Calculated properties

According to DFT (PBE), a Sb substitutional on Ge (site 2 of 2) in GeSi$_{2}$N$_{4}$ (Pm) (1 of 4 replaced) (remark: doubtful: it includes the strain energy of another functional's geometry) has a substitution energy of 4.95 eV.
According to DFT (PBE), an O substitutional on F in PbFCl (Pmmn) ((100)-oriented, in-plane biaxial strain of -2%, 1 of 8 sites doped) (remark: doubtful: it includes the strain energy of another functional's geometry) has a substitution energy of 3.61 eV.
According to DFT-LDA, an Y substitutional on Th in α-ThSiO$_{4}$ (1 of 8 replaced) (remark: doubtful: it includes the strain energy of another functional's geometry) has a substitution energy of 3.41 eV.
At the MACE-MPA-0 (machine-learned potential) level, a Ni substitutional on Zn in ZnTa$_{2}$S$_{4}$ (P$\bar{3}$m1) (1 of 4 replaced) (remark: doubtful: it includes the strain energy of another functional's geometry) shows a substitution energy of -0.23 eV.